Relaxed structures from a DFT study of Ag on Ge's site at the 90° Shockley partial in Ge (Fd-3m)

They can include metastable forms and reference structures, such as a clean host or a free molecule. Learned potentials proposed many of the starting structures, and made any amorphous part.

The defect in the dipole's cell (AgGe575, charge -1), relaxed in r2SCAN:
576
Lattice="19.6666 -19.7399 -0.006 21.9507 19.7399 -0.0039 0 0 16.0607" pbc="T T T"
Ge 17.186 -13.554 0.047
Ge 24.106 -13.556 0.04
Ge 19.498 -12.732 0.038
Ge 26.372 -12.687 0.028
Ge 12.452 -10.286 0.025
Ge 10.13 -6.037 0.048
Ge 34.407 6.947 0.034
Ge 29.752 10.299 0.023
Ge 15.838 12.699 0.035
Ge 22.713 12.745 0.04
Ge 18.108 13.56 0.049
Ge 25.024 13.568 0.048
Ge 21.943 -16.853 0.108
Ge 17.325 -16.014 0.113
Ge 7.796 -6.937 0.056
Ge 10.117 -3.515 0.072
Ge 33.166 -3.035 0.121
Ge 5.275 -2.866 0.116
Ge 36.982 2.879 0.129
Ge 9.038 3.031 0.116
Ge 4.544 3.732 0.105
Ge 18.011 16.01 0.111
Ge 24.92 16.029 0.097
Ge 20.278 16.863 0.11
Ge 39.636 -0.415 0.204
Ge 2.586 0.425 0.207
Ge 4.94 -0.406 0.272
Ge 37.286 0.414 0.268
Ge 9.484 0.652 0.549
Ge 32.726 -0.663 0.56
Ge 30.34 -0.651 1.477
Ge 11.858 0.669 1.49
Ge 16.441 -0.414 1.762
Ge 23.4 -0.402 1.82
Ge 18.801 0.414 1.824
Ge 25.762 0.426 1.754
Ge 29.777 -10.222 1.934
Ge 32.087 -7.085 1.929
Ge 25.23 -6.984 1.937
Ge 20.663 -6.16 1.939
Ge 27.53 -6.18 1.913
Ge 20.774 -3.698 1.897
Ge 27.587 -3.74 1.87
Ge 13.726 -3.63 1.897
Ge 29.899 -3.033 1.854
Ge 16.128 -2.864 1.889
Ge 23.107 -2.855 1.884
Ge 19.09 2.866 1.889
Ge 26.078 2.876 1.876
Ge 12.303 3.05 1.862
Ge 28.49 3.637 1.864
Ge 21.421 3.709 1.899
Ge 14.614 3.757 1.874
Ge 28.546 6.121 1.941
Ge 14.677 6.196 1.917
Ge 21.543 6.171 1.939
Ge 16.977 6.999 1.94
Ge 23.876 6.996 1.944
Ge 10.121 7.104 1.935
Ge 12.433 10.24 1.94
Ge 15.993 -12.747 2.049
Ge 22.957 -12.728 2.042
Ge 15.968 -10.272 2.008
Ge 22.919 -10.272 1.993
Ge 18.298 -9.454 1.994
Ge 11.287 -9.427 2.036
Ge 25.209 -9.429 1.98
Ge 18.333 -6.988 1.95
Ge 11.301 -6.915 2.042
Ge 34.361 -6.249 2.045
Ge 13.659 -6.116 1.956
Ge 7.851 6.26 2.047
Ge 30.91 6.906 2.01
Ge 17 9.444 1.985
Ge 30.918 9.423 2.026
Ge 23.909 9.462 1.993
Ge 19.292 10.283 1.997
Ge 26.24 10.278 2.002
Ge 19.255 12.737 2.049
Ge 26.213 12.753 2.048
Ge 18.499 -16.845 2.127
Ge 20.786 -16.013 2.111
Ge 13.666 -13.587 2.059
Ge 20.664 -13.557 2.053
Ge 6.586 -6.14 2.068
Ge 34.3 -3.819 2.117
Ge 6.504 -3.665 2.111
Ge 36.521 -2.886 2.116
Ge 8.824 -2.765 2.119
Ge 33.383 2.778 2.092
Ge 5.692 2.9 2.122
Ge 35.706 3.675 2.101
Ge 7.912 3.829 2.112
Ge 21.547 13.571 2.055
Ge 21.44 16.028 2.109
Ge 23.73 16.859 2.114
Ge 1.474 -0.417 2.21
Ge 40.745 0.43 2.206
Ge 36.164 -0.434 2.296
Ge 6.05 0.448 2.302
Ge 8.429 -0.323 2.487
Ge 33.783 0.341 2.488
Ge 12.923 -0.312 3.572
Ge 29.285 0.325 3.569
Ge 26.882 -0.41 3.74
Ge 15.32 0.425 3.743
Ge 19.924 -0.418 3.836
Ge 22.278 0.428 3.834
Ge 28.631 -9.439 3.944
Ge 28.633 -7.02 3.926
Ge 30.948 -6.315 3.926
Ge 24.116 -6.143 3.94
Ge 30.949 -3.913 3.89
Ge 17.279 -3.698 3.903
Ge 24.22 -3.684 3.896
Ge 19.639 -2.873 3.9
Ge 26.539 -2.857 3.872
Ge 12.555 -2.762 3.895
Ge 29.644 2.778 3.885
Ge 15.66 2.871 3.873
Ge 22.564 2.883 3.897
Ge 17.975 3.698 3.896
Ge 24.93 3.706 3.895
Ge 11.257 3.935 3.896
Ge 18.09 6.156 3.941
Ge 25.031 6.173 3.947
Ge 11.262 6.336 3.931
Ge 13.577 7.039 3.929
Ge 13.579 9.457 3.949
Ge 26.374 -12.684 4.043
Ge 12.451 -10.285 4.047
Ge 19.462 -10.273 4.008
Ge 26.342 -10.251 3.992
Ge 14.791 -9.451 4.012
Ge 21.773 -9.444 3.995
Ge 14.822 -6.965 3.969
Ge 21.806 -6.983 3.952
Ge 17.175 -6.165 3.952
Ge 20.402 6.995 3.951
Ge 27.388 6.97 3.959
Ge 20.435 9.455 3.997
Ge 27.415 9.455 4.006
Ge 15.87 10.266 3.999
Ge 22.745 10.284 4.005
Ge 29.756 10.284 4.038
Ge 21.948 -16.851 4.123
Ge 17.289 -16.018 4.117
Ge 17.182 -13.556 4.066
Ge 24.108 -13.554 4.055
Ge 19.496 -12.735 4.054
Ge 7.798 -6.947 4.066
Ge 10.13 -6.042 4.062
Ge 10.116 -3.518 4.086
Ge 33.168 -3.01 4.133
Ge 5.273 -2.86 4.129
Ge 36.928 2.879 4.136
Ge 9.04 3.032 4.132
Ge 32.086 3.529 4.089
Ge 4.549 3.733 4.12
Ge 32.072 6.051 4.051
Ge 34.408 6.948 4.063
Ge 15.837 12.7 4.055
Ge 22.712 12.746 4.054
Ge 18.104 13.57 4.061
Ge 25.024 13.568 4.062
Ge 18 16.024 4.121
Ge 24.92 16.03 4.111
Ge 20.271 16.867 4.124
Ge 39.624 -0.411 4.217
Ge 2.586 0.427 4.223
Ge 4.939 -0.402 4.286
Ge 37.265 0.419 4.288
Ge 32.724 -0.629 4.574
Ge 9.485 0.654 4.564
Ge 30.343 -0.647 5.511
Ge 11.859 0.669 5.505
Ge 16.441 -0.414 5.774
Ge 23.399 -0.402 5.836
Ge 18.8 0.414 5.835
Ge 25.761 0.426 5.776
Ge 29.777 -10.222 5.949
Ge 32.088 -7.085 5.946
Ge 27.531 -6.178 5.929
Ge 20.774 -3.698 5.911
Ge 27.588 -3.738 5.89
Ge 13.726 -3.629 5.911
Ge 29.902 -3.031 5.875
Ge 16.128 -2.863 5.903
Ge 23.107 -2.855 5.9
Ge 19.087 2.866 5.895
Ge 26.071 2.877 5.903
Ge 12.304 3.05 5.877
Ge 28.482 3.64 5.912
Ge 21.417 3.709 5.902
Ge 14.616 3.757 5.89
Ge 14.678 6.196 5.932
Ge 15.968 -10.271 6.027
Ge 22.919 -10.272 6.008
Ge 18.298 -9.453 6.011
Ge 25.21 -9.429 5.994
Ge 18.333 -6.987 5.966
Ge 25.231 -6.984 5.953
Ge 20.663 -6.16 5.955
Ge 13.659 -6.115 5.972
Ge 28.542 6.125 5.969
Ge 21.542 6.17 5.951
Ge 16.979 6.998 5.955
Ge 23.874 6.998 5.96
Ge 10.122 7.104 5.95
Ge 17.001 9.443 6
Ge 23.907 9.463 6.005
Ge 12.434 10.24 5.955
Ge 19.292 10.286 6.01
Ge 26.238 10.28 6.019
Ge 18.487 -16.845 6.129
Ge 20.778 -16.014 6.118
Ge 13.664 -13.581 6.091
Ge 20.665 -13.558 6.068
Ge 15.993 -12.745 6.069
Ge 22.957 -12.727 6.056
Ge 11.287 -9.425 6.059
Ge 11.301 -6.913 6.058
Ge 34.358 -6.239 6.06
Ge 6.584 -6.134 6.074
Ge 34.293 -3.805 6.134
Ge 6.503 -3.662 6.118
Ge 36.519 -2.883 6.136
Ge 8.824 -2.764 6.133
Ge 5.693 2.899 6.138
Ge 35.7 3.683 6.141
Ge 7.913 3.829 6.128
Ge 7.851 6.26 6.063
Ge 30.904 6.917 6.056
Ge 30.916 9.431 6.053
Ge 19.254 12.742 6.06
Ge 26.213 12.755 6.061
Ge 21.547 13.572 6.069
Ge 21.437 16.029 6.122
Ge 23.728 16.86 6.127
Ge 1.471 -0.416 6.222
Ge 40.74 0.431 6.218
Ge 33.379 2.785 6.188
Ge 36.157 -0.43 6.324
Ge 6.051 0.448 6.317
Ge 8.429 -0.322 6.5
Ge 33.772 0.339 6.525
Ge 12.926 -0.309 7.587
Ge 29.279 0.33 7.599
Ge 19.919 -0.419 7.848
Ge 26.878 -0.41 7.763
Ge 15.323 0.427 7.758
Ge 22.27 0.426 7.847
Ge 28.632 -7.022 7.941
Ge 30.948 -6.318 7.942
Ge 30.948 -3.916 7.91
Ge 17.278 -3.697 7.917
Ge 24.219 -3.684 7.912
Ge 19.637 -2.873 7.913
Ge 26.537 -2.857 7.89
Ge 12.557 -2.757 7.91
Ge 29.624 2.784 7.942
Ge 15.666 2.873 7.888
Ge 22.541 2.882 7.902
Ge 17.984 3.697 7.91
Ge 24.891 3.707 7.902
Ge 11.257 3.935 7.911
Ge 11.262 6.336 7.946
Ge 13.577 7.039 7.945
Ge 19.465 -10.271 8.023
Ge 26.34 -10.252 8.007
Ge 14.791 -9.448 8.031
Ge 21.775 -9.443 8.01
Ge 28.63 -9.44 7.959
Ge 14.822 -6.963 7.985
Ge 21.806 -6.983 7.967
Ge 17.175 -6.163 7.968
Ge 24.116 -6.143 7.955
Ge 18.092 6.156 7.956
Ge 25.027 6.173 7.961
Ge 20.403 6.994 7.964
Ge 27.385 6.971 7.988
Ge 13.579 9.458 7.965
Ge 20.436 9.454 8.01
Ge 27.414 9.459 8.02
Ge 15.87 10.268 8.012
Ge 22.747 10.283 8.021
Ge 29.745 10.318 8.047
Ge 21.942 -16.853 8.134
Ge 17.306 -16.014 8.132
Ge 17.187 -13.553 8.085
Ge 24.106 -13.555 8.07
Ge 19.499 -12.733 8.069
Ge 26.373 -12.686 8.058
Ge 12.452 -10.282 8.069
Ge 7.793 -6.926 8.072
Ge 10.13 -6.035 8.077
Ge 10.118 -3.514 8.099
Ge 5.275 -2.866 8.143
Ge 9.04 3.031 8.148
Ge 4.543 3.732 8.133
Ge 32.06 6.071 8.103
Ge 34.405 6.952 8.095
Ge 15.837 12.703 8.067
Ge 22.713 12.745 8.068
Ge 18.105 13.567 8.075
Ge 25.025 13.569 8.076
Ge 18.004 16.021 8.136
Ge 24.92 16.03 8.125
Ge 20.273 16.866 8.139
Ge 33.165 -3.006 8.157
Ge 39.629 -0.412 8.232
Ge 2.586 0.425 8.236
Ge 36.953 2.88 8.151
Ge 32.07 3.546 8.19
Ge 4.939 -0.406 8.299
Ge 37.273 0.419 8.307
Ge 32.708 -0.625 8.609
Ge 9.485 0.653 8.579
Ge 30.32 -0.646 9.548
Ge 11.861 0.669 9.52
Ge 16.444 -0.412 9.79
Ge 23.39 -0.405 9.847
Ge 25.745 0.422 9.795
Ge 27.528 -6.182 9.944
Ge 20.771 -3.698 9.925
Ge 27.583 -3.745 9.908
Ge 13.728 -3.624 9.925
Ge 29.896 -3.032 9.89
Ge 16.131 -2.86 9.919
Ge 23.101 -2.857 9.914
Ge 18.804 0.415 9.852
Ge 19.093 2.867 9.915
Ge 26.029 2.877 9.895
Ge 12.305 3.05 9.893
Ge 28.409 3.62 9.95
Ge 21.423 3.708 9.923
Ge 14.618 3.756 9.905
Ge 14.678 6.195 9.947
Ge 15.973 -10.265 10.043
Ge 22.918 -10.273 10.023
Ge 29.776 -10.222 9.965
Ge 18.301 -9.45 10.025
Ge 25.208 -9.431 10.009
Ge 32.088 -7.086 9.963
Ge 18.334 -6.985 9.981
Ge 25.228 -6.987 9.968
Ge 20.663 -6.16 9.969
Ge 13.662 -6.107 9.987
Ge 28.554 6.115 9.983
Ge 21.542 6.171 9.967
Ge 16.979 6.998 9.969
Ge 23.873 6.995 9.976
Ge 10.121 7.104 9.966
Ge 17.001 9.444 10.014
Ge 23.91 9.462 10.022
Ge 30.905 9.465 10.046
Ge 12.433 10.24 9.971
Ge 19.294 10.281 10.023
Ge 26.239 10.282 10.035
Ge 18.494 -16.846 10.148
Ge 20.781 -16.015 10.134
Ge 13.668 -13.57 10.123
Ge 20.665 -13.559 10.084
Ge 15.994 -12.739 10.084
Ge 22.957 -12.729 10.071
Ge 11.285 -9.411 10.075
Ge 11.304 -6.905 10.071
Ge 34.359 -6.243 10.075
Ge 6.586 -6.139 10.095
Ge 34.297 -3.811 10.149
Ge 6.505 -3.666 10.138
Ge 8.825 -2.766 10.148
Ge 7.911 3.828 10.143
Ge 7.85 6.259 10.078
Ge 30.902 6.978 10.097
Ge 19.257 12.736 10.073
Ge 26.213 12.755 10.077
Ge 21.549 13.57 10.083
Ge 21.44 16.027 10.136
Ge 23.731 16.858 10.142
Ge 36.526 -2.896 10.153
Ge 1.474 -0.418 10.237
Ge 40.745 0.429 10.233
Ge 33.449 2.77 10.235
Ge 5.69 2.898 10.151
Ge 35.732 3.689 10.156
Ge 36.173 -0.445 10.339
Ge 6.049 0.446 10.331
Ge 8.428 -0.324 10.516
Ge 33.805 0.33 10.541
Ge 12.926 -0.31 11.603
Ge 29.194 0.337 11.603
Ge 26.846 -0.457 11.775
Ge 15.324 0.427 11.774
Ge 30.951 -3.913 11.923
Ge 17.285 -3.688 11.933
Ge 24.198 -3.705 11.927
Ge 19.642 -2.867 11.93
Ge 26.506 -2.885 11.903
Ge 12.557 -2.759 11.926
Ge 19.925 -0.414 11.866
Ge 22.276 0.43 11.865
Ge 29.646 2.747 11.868
Ge 15.666 2.872 11.904
Ge 22.554 2.885 11.929
Ge 17.983 3.697 11.927
Ge 24.908 3.704 11.928
Ge 11.257 3.934 11.926
Ge 19.461 -10.275 12.038
Ge 26.34 -10.252 12.022
Ge 14.804 -9.422 12.042
Ge 21.77 -9.449 12.025
Ge 28.63 -9.44 11.975
Ge 21.798 -6.991 11.982
Ge 28.632 -7.021 11.956
Ge 14.835 -6.945 11.999
Ge 30.947 -6.315 11.958
Ge 17.184 -6.151 11.983
Ge 24.104 -6.157 11.97
Ge 32.091 6.006 12.03
Ge 18.092 6.156 11.972
Ge 25.03 6.172 11.977
Ge 11.262 6.336 11.961
Ge 13.577 7.037 11.96
Ge 20.403 6.993 11.981
Ge 27.386 6.971 11.989
Ge 13.58 9.456 11.98
Ge 20.436 9.454 12.027
Ge 27.416 9.457 12.036
Ge 15.87 10.266 12.027
Ge 22.748 10.282 12.036
Ge 17.313 -16.018 12.148
Ge 17.187 -13.556 12.097
Ge 24.106 -13.556 12.086
Ge 19.497 -12.735 12.085
Ge 26.372 -12.686 12.074
Ge 12.477 -10.256 12.076
Ge 7.796 -6.938 12.098
Ge 10.13 -6.037 12.093
Ge 10.118 -3.516 12.116
Ge 4.544 3.731 12.149
Ge 34.367 6.995 12.092
Ge 29.753 10.302 12.07
Ge 15.838 12.699 12.081
Ge 22.714 12.744 12.084
Ge 18.11 13.557 12.088
Ge 25.025 13.568 12.092
Ge 18.014 16.006 12.148
Ge 24.92 16.029 12.141
Ge 21.943 -16.853 12.151
Ge 33.169 -3.003 12.168
Ge 5.275 -2.866 12.16
Ge 39.634 -0.414 12.247
Ge 36.966 2.884 12.179
Ge 9.039 3.031 12.162
Ag 32.027 3.484 12.209
Ge 20.278 16.863 12.154
Ge 4.939 -0.406 12.316
Ge 2.586 0.425 12.251
Ge 37.286 0.417 12.319
Ge 32.732 -0.622 12.624
Ge 9.484 0.652 12.595
Ge 30.33 -0.635 13.508
Ge 11.86 0.669 13.536
Ge 16.444 -0.412 13.807
Ge 25.745 0.422 13.801
Ge 20.771 -3.699 13.943
Ge 27.585 -3.743 13.915
Ge 13.728 -3.626 13.943
Ge 29.895 -3.019 13.897
Ge 16.13 -2.861 13.935
Ge 23.1 -2.857 13.931
Ge 23.391 -0.405 13.869
Ge 18.803 0.415 13.868
Ge 19.092 2.868 13.932
Ge 26.05 2.874 13.936
Ge 12.305 3.05 13.908
Ge 28.446 3.617 13.868
Ge 21.423 3.708 13.942
Ge 14.617 3.756 13.921
Ge 22.918 -10.273 14.038
Ge 29.776 -10.223 13.98
Ge 18.299 -9.452 14.041
Ge 25.208 -9.431 14.025
Ge 32.088 -7.088 13.975
Ge 18.334 -6.986 13.996
Ge 25.228 -6.986 13.982
Ge 20.662 -6.161 13.986
Ge 27.529 -6.181 13.959
Ge 13.662 -6.11 14.002
Ge 28.56 6.107 13.978
Ge 14.678 6.195 13.963
Ge 21.543 6.171 13.985
Ge 30.923 6.93 14.016
Ge 16.979 6.998 13.985
Ge 23.874 6.995 13.99
Ge 10.12 7.103 13.981
Ge 17.001 9.443 14.03
Ge 23.909 9.461 14.039
Ge 12.433 10.238 13.985
Ge 19.294 10.282 14.041
Ge 26.24 10.28 14.049
Ge 13.66 -13.587 14.088
Ge 20.665 -13.559 14.099
Ge 15.985 -12.745 14.093
Ge 22.957 -12.728 14.087
Ge 15.972 -10.269 14.052
Ge 11.285 -9.417 14.079
Ge 11.302 -6.909 14.089
Ge 34.36 -6.245 14.089
Ge 6.586 -6.14 14.112
Ge 33.505 2.69 14.094
Ge 7.85 6.259 14.093
Ge 30.913 9.436 14.08
Ge 19.256 12.737 14.092
Ge 26.213 12.753 14.094
Ge 21.549 13.569 14.1
Ge 18.497 -16.846 14.166
Ge 20.783 -16.015 14.152
Ge 34.303 -3.815 14.157
Ge 6.505 -3.666 14.155
Ge 36.54 -2.913 14.164
Ge 8.825 -2.766 14.164
Ge 40.746 0.428 14.248
Ge 5.689 2.898 14.167
Ge 35.747 3.673 14.188
Ge 7.91 3.827 14.158
Ge 21.441 16.026 14.153
Ge 23.731 16.858 14.159
Ge 36.192 -0.474 14.345
Ge 1.474 -0.417 14.254
Ge 6.049 0.446 14.347
Ge 8.428 -0.324 14.532
Ge 33.845 0.308 14.577
Ge 12.925 -0.309 15.619
Ge 29.282 0.332 15.6
Ge 26.882 -0.41 15.78
Ge 15.323 0.427 15.789
Ge 30.942 -3.919 15.928
Ge 17.278 -3.698 15.949
Ge 24.219 -3.684 15.94
Ge 19.637 -2.873 15.946
Ge 26.537 -2.856 15.914
Ge 12.556 -2.759 15.942
Ge 19.921 -0.419 15.884
Ge 22.271 0.427 15.882
Ge 29.644 2.789 15.88
Ge 15.665 2.873 15.921
Ge 17.983 3.698 15.944
Ge 24.905 3.704 15.945
Ge 11.256 3.934 15.941
Ge 26.339 -10.253 16.037
Ge 21.775 -9.443 16.041
Ge 28.629 -9.443 15.99
Ge 14.823 -6.965 16.014
Ge 21.806 -6.982 15.998
Ge 28.629 -7.025 15.97
Ge 30.943 -6.32 15.969
Ge 17.175 -6.164 15.998
Ge 24.116 -6.143 15.985
Ge 22.549 2.882 15.95
Ge 32.106 3.515 16.029
Ge 18.091 6.157 15.988
Ge 25.033 6.171 15.991
Ge 11.261 6.336 15.976
Ge 13.577 7.038 15.975
Ge 20.402 6.994 15.997
Ge 27.393 6.965 15.99
Ge 13.579 9.456 15.995
Ge 20.436 9.454 16.044
Ge 27.417 9.453 16.05
Ge 15.87 10.266 16.042
Ge 19.465 -10.27 16.053
Ge 14.791 -9.45 16.055
Ge 32.073 6.044 16.051
Ge 22.747 10.282 16.052
